Calculated properties

| Compound | Symmetry | Case | Method | Remark | Result |
|---|---|---|---|---|---|
| MnHfAs2 | P-3m1 | Si substituting for As (next to 3 Hf and 3 Mn), 1 in 16 | DFT-PBEsol | doubtful | total spin moment per cell 24.47 μ_B |
| Zn2Cr3GaSe8 | R-3m | neutral vacancy on the Zn sublattice (V_Zn), supercell size: 28 atoms | DFT (LDA) | not the ground state; doubtful: the moment doesn't fit the electron count, so bands are partly filled on this k-mesh | total spin moment per cell 16.25 μ_B; highest spin moment of any atom 3.218 μ_B |
| montroydite (HgO) | Pnma | Fe substituting for Hg, 1 in 16 | r²SCAN+rVV10 | doubtful: the moment doesn't fit the electron count, so bands are partly filled on this k-mesh | total spin moment per cell 4.963 μ_B; highest spin moment of any atom 3.790 μ_B |
| CsCrSe2 | R-3m | Sb substituting for Se, 1 in 14 | DFT-r2SCAN | - | total spin moment per cell 22 μ_B; highest spin moment of any atom 3.213 μ_B |
| LiAgSO4 | I-4 | Mn substituting for Ag, 1 in 5 | DFT-PBEsol | doubtful: the moment doesn't fit the electron count, so bands are partly filled on this k-mesh | total spin moment per cell 4.761 μ_B; highest spin moment of any atom 4.267 μ_B |
| Sr2MnSi2O7 | P-421m | neutral Si vacancy, 48-atom cell | DFT-PBEsol | - | total spin moment per cell 16 μ_B; highest spin moment of any atom 3.252 μ_B |
| LaOH | R-3m | neutral Li interstitial defect (Li_i), supercell size: 24 atoms | DFT-r2SCAN | - | total spin moment per cell 1 μ_B; highest spin moment of any atom 0.035 μ_B |
| MgVO2 | C2/m | neutral vacancy on the vanadium sublattice (v_V), supercell size: 32 atoms | DFT-r2SCAN | doubtful: the moment doesn't fit the electron count, so bands are partly filled on this k-mesh | total spin moment per cell 2.64 μ_B; highest spin moment of any atom 2.141 μ_B |
| LiZnCl3 | C2/m | neutral vacancy on the Zn sublattice (V_Zn), supercell size: 30 atoms | rVV10 | - | total spin moment per cell 2 μ_B; highest spin moment of any atom 0.834 μ_B |
| CdZn5S5Se | Cm | substitutional As on the S site (As_S) (site 1 of 5), 1 out of 15 | DFT-HSE06 | doubtful | total spin moment per cell 0.000 μ_B; highest spin moment of any atom 0.000 μ_B |
| ordered Cd0.625Hg0.375Te | Fmm2 | substitutional Ga on the Hg site (Ga_Hg) (site 1 of 2), 1 out of 6 | Hartree-Fock | doubtful | total spin moment per cell 1 μ_B |
| LiBrF4 | I-4 | neutral interstitial Br (Br_i), supercell size: 48 atoms | DFT-r2SCAN | doubtful | total spin moment per cell 0.333 μ_B; highest spin moment of any atom 0.185 μ_B |
| LaYO3 | P-6m2 | neutral vacancy on the La sublattice (V_La), supercell size: 30 atoms | DFT-PBEsol | - | total spin moment per cell 3 μ_B; highest spin moment of any atom 0.213 μ_B |
| CsHF | C2/m | neutral Cs vacancy, 24-atom cell | DFT (LDA) | - | total spin moment per cell 1 μ_B; highest spin moment of any atom 0.225 μ_B |
| Na2AcYS4 | P2/m | substitutional As on the S site (As_S) (next to 2 Ac, 3 Na and 1 Y), 1 out of 16 | DFT (LDA) | - | total spin moment per cell 1.002 μ_B |
| As2Se3 | C2/m | substitutional Nb on the As site (Nb_As) (3-fold site), 1 out of 12 | DFT-r2SCAN | doubtful | total spin moment per cell 0.500 μ_B; highest spin moment of any atom 0.478 μ_B |
| IrCo | I41/amd | neutral Co vacancy, 36-atom cell | DFT-PBEsol | doubtful | total spin moment per cell 13.72 μ_B |
| orthorhombic BaSi2 | - | substitutional F on the Si site (F_Si) (site 1 of 3), F doping level: 3.12% | HLE17 | - | total spin moment per cell 1.003 μ_B |
| ZnGeO3 | Pnma | substitutional B on the Ge site (B_Ge), 1 out of 8 | r²SCAN+D3(BJ) | - | total spin moment per cell 1 μ_B; highest spin moment of any atom 0.409 μ_B |
| Sn6SiO8 | #119 | Re at the Sn position, 1 out of 12 | DFT-PBEsol | - | total spin moment per cell 0.998 μ_B; highest spin moment of any atom 0.794 μ_B |
| CdSe | Fm-3m | Re substituting for Cd, 1 in 16 | DFT-r2SCAN | doubtful: the moment doesn't fit the electron count, so bands are partly filled on this k-mesh | total spin moment per cell 2.454 μ_B; highest spin moment of any atom 1.840 μ_B |
| Hf3Zr2SSe9 | P3m1 | Cl substituting for Se (site 1 of 9), 1 in 36 | DFT-r2SCAN | doubtful | total spin moment per cell 0.304 μ_B; highest spin moment of any atom 0.054 μ_B |
| hexagonal CrSi2 | - | substitutional Te on the Si site (Te_Si), 1 out of 18 | DFT-r2SCAN | - | total spin moment per cell 2 μ_B; highest spin moment of any atom 0.672 μ_B |
| Ga6Se5S | P3m1 | neutral vacancy on the Ga sublattice (V_Ga) (site 6 of 6), supercell size: 36 atoms | r²SCAN+rVV10 | doubtful | total spin moment per cell 0.125 μ_B; highest spin moment of any atom 0.008 μ_B |